{"compound": "WMoS2Te2", "space_group": "Cm", "system": "+1.5% (100) biaxial strain, out-of-plane dimension fixed", "method": "rev-vdW-DF2", "calculated bandgap energy [eV]": 0.68}
{"compound": "HfZrTiN3", "space_group": "Imm2", "method": "rev-vdW-DF2", "calculated bandgap energy [eV]": 0.00}